Simulation summary

Cu4CdAl in C2/m / r2SCAN meta-GGA / density of states within about 0.2 eV of the Fermi level 0.251 states/eV per atom
Ge1 Pd1 Ti1 in P6̄2m, hexagonal, uniaxial strain ε = +2.4% along [0001] / vdW-DF3-opt2 / density of states within about 0.2 eV of the Fermi level 0.574 states/eV per atom / energy relative to the unstrained cell 2.806 meV/atom / uniaxial stress, positive in tension 2.416 GPa
Zr2IrPd3Si4 in P-4m2 / r2SCAN meta-GGA / density of states within about 0.2 eV of the Fermi level 0.237 states/eV per atom
Ta4Fe3 in P6/mmm / DFT (PBEsol) / density of states within about 0.2 eV of the Fermi level 0.838 states/eV per atom / spin polarisation near the Fermi level -5.48 % / largest spin moment on one atom 1.466 μB